Hf2Co [I4/mcm]; DFT-PBEsol; density of states N(E) averaged over approximately EF ± 0.2 eV: 1.049 states/eV per atom
Fe3Co3Pd4 [P3m1, no. 156]; HSE12s; density of states N(E) averaged over approximately EF ± 0.2 eV: 0.315 states/eV per atom; spin polarisation near the Fermi level: -31.51 %; maximum local spin moment: 3.583 μB
Cr2Mn [C2/m, no. 12], biaxially strained by -3% in the (010) plane; DFT-PBEsol; density of states N(E) averaged over approximately EF ± 0.2 eV: 1.196 states/eV per atom; E(ε) − E(0): 34.66 meV per atom; half-trace of the in-plane stress tensor (compression negative): -17.34 GPa
TiTaPt2AlCu3 [Pmm2, no. 25], biaxially strained by -2% in the (001) plane; DFT-r2SCAN; density of states N(E) averaged over approximately EF ± 0.2 eV: 0.592 states/eV per atom; E(ε) − E(0): 5.440 meV per atom; half-trace of the in-plane stress tensor (compression negative): -3.088 GPa